{"formula": "KMgIrCl6", "sg": "P312", "case": "on the lattice of RbMgIrCl6", "xc": "GGA-PBEsol", "remark": "doubtful", "hole effective mass mh* harmonically averaged over directions [mₑ]": 3.462}
{"formula": "bromine (Br)", "sg": "I-43m", "xc": "r2SCAN+D3(BJ)", "hole effective mass mh* harmonically averaged over directions [mₑ]": 1.552}
{"formula": "CsHTe", "sg": "P21/m", "xc": "PBEsol+D4", "hole effective mass mh* harmonically averaged over directions [mₑ]": 0.610}
{"formula": "Ge3SiC4", "sg": "P-6m2", "case": "-2% uniaxial strain along [11-20]", "xc": "r2SCAN+rVV10", "hole effective mass mh* harmonically averaged over directions [mₑ]": 0.700, "strain energy per atom [meV per atom]": 8.661, "σ (uniaxial, tension positive) [GPa]": -9.106}
{"formula": "C6H18Cr2N12", "sg": "R-3", "case": "at 2 GPa", "xc": "HSE", "remark": "doubtful", "hole effective mass mh* harmonically averaged over directions [mₑ]": 4.661}
{"formula": "C14H18Br2At2N2", "sg": "P-1", "case": "-0.75% uniaxial strain along [100]", "xc": "GGA-PBEsol", "remark": "doubtful: the cell isn't fully relaxed", "hole effective mass mh* harmonically averaged over directions [mₑ]": 4.060, "strain energy per atom [meV per atom]": 0.014, "σ (uniaxial, tension positive) [GPa]": 0.001}
{"formula": "Cd2As2O7", "sg": "P-1", "xc": "rSCAN", "hole effective mass mh* harmonically averaged over directions [mₑ]": 1.701, "median energy of optical transitions [eV]": 9.681}
{"formula": "LiSr2CuO4", "sg": "P4/mmm", "xc": "r²SCAN", "hole effective mass mh* harmonically averaged over directions [mₑ]": 1.019}
{"formula": "CdB2O4", "sg": "I4/m", "case": "on the lattice of MgB2O4", "xc": "mTASK", "hole effective mass mh* harmonically averaged over directions [mₑ]": 1.374}
{"formula": "Ag2SbInTe4", "sg": "C2", "case": "on the lattice of Ag2SbGaTe4", "xc": "HLE16", "remark": "doubtful", "hole effective mass mh* harmonically averaged over directions [mₑ]": 0.997}
{"formula": "Al2CS", "sg": "P-4m2", "xc": "r²SCAN", "hole effective mass mh* harmonically averaged over directions [mₑ]": 0.488}
{"formula": "ZnIn2S2TeSe", "sg": "P1", "xc": "WC", "hole effective mass mh* harmonically averaged over directions [mₑ]": 0.266}
{"formula": "CaPb2Te3", "sg": "Immm", "case": "same cell size and shape as CaSn2Te3", "xc": "r²SCAN", "hole effective mass mh* harmonically averaged over directions [mₑ]": 0.163, "polycrystalline shear modulus in the Voigt-Reuss-Hill approximation [GPa]": 27.12, "Young's modulus E in the Hill approximation [GPa]": 69.07, "Poisson's ratio from the Hill-averaged bulk and shear moduli": 0.274, "longitudinal acoustic velocity (polycrystalline average) [km s⁻¹]": 3.504}
{"formula": "MgCd2Te3", "sg": "C2", "case": "+1.5% shear strain between [100] and [010]", "xc": "r²SCAN", "hole effective mass mh* harmonically averaged over directions [mₑ]": 0.425, "strain energy per atom [meV per atom]": 0.371, "shear stress τ [GPa]": 0.256}
{"formula": "HgAl4As4S", "sg": "R3m", "xc": "GGA-PBEsol", "hole effective mass mh* harmonically averaged over directions [mₑ]": 0.220}
{"formula": "scheelite-type zirconium germanate", "case": "biaxially strained by -0.5% in the (001) plane", "xc": "r²SCAN", "remark": "doubtful", "hole effective mass mh* harmonically averaged over directions [mₑ]": 1.502}
{"formula": "FePSe", "sg": "P21/c", "case": "uniaxially strained by -1.5% along [001]", "xc": "GGA-PBEsol", "remark": "doubtful: the gap is so narrow that the bands may be inverted", "hole effective mass mh* harmonically averaged over directions [mₑ]": 0.950}
{"formula": "Be3HgTe4", "sg": "P-43m", "xc": "HLE17", "hole effective mass mh* harmonically averaged over directions [mₑ]": 0.306}
{"formula": "ZnAc2O4", "sg": "I4/mmm", "xc": "r²SCAN", "hole effective mass mh* harmonically averaged over directions [mₑ]": 0.703}
{"formula": "LiSrHfNbO6", "sg": "F-43m", "xc": "GGA-PBEsol", "remark": "doubtful", "hole effective mass mh* harmonically averaged over directions [mₑ]": 1.464}
{"formula": "LuSiO", "sg": "R-3m", "xc": "mBJ", "hole effective mass mh* harmonically averaged over directions [mₑ]": 0.989, "median energy of optical transitions [eV]": 4.831}
{"formula": "CO2-III", "sg": "Cmce", "case": "-2.4% uniaxial strain along [100]", "xc": "r2SCAN-L", "hole effective mass mh* harmonically averaged over directions [mₑ]": 3.255}
{"formula": "t-hafnium oxide", "xc": "GGA-PBEsol", "remark": "doubtful", "hole effective mass mh* harmonically averaged over directions [mₑ]": 1.258}
{"formula": "BeMg2SSe2", "sg": "Imm2", "xc": "r²SCAN", "remark": "doubtful", "hole effective mass mh* harmonically averaged over directions [mₑ]": 0.589}